Calculated properties

Formula & Symmetry & System & Theory & Result \\
\hline
luzonite-type InGa3P4 & P-43m & holes & HSE06+SOC & Seebeck coefficient at 300 K (doping 1e+18 per cm³) 510 μV/K; Seebeck coefficient at 300 K (doping 1e+19 per cm³) 317 μV/K; Seebeck coefficient at 300 K (doping 1e+20 per cm³) 150 μV/K; Seebeck coefficient at 300 K (doping 1e+21 per cm³) 44 μV/K \\
BaMg$_{2}$Se$_{3}$ & Immm, orthorhombic & temperature: 600 K & r2SCAN+rVV10 & cubic forces at classical thermal displacements percent of harmonic 29; four phonon percent of heat carrying phonons scattering 23; tunnelling percent of conductivity 17 \\